Crystal, Symmetry, Theory, Enthalpy of formation [eV/atom]
CaHf5N6, C2/m, r2SCAN, -1.86
Cs2I6InNa, Fm-3m, r²SCAN+rVV10, -1.26
KFe(HSO4)(SO4)·2H2O, P1, r²SCAN+U, -1.52
Au6Cu2Mg, C2/m, r2SCAN, -0.17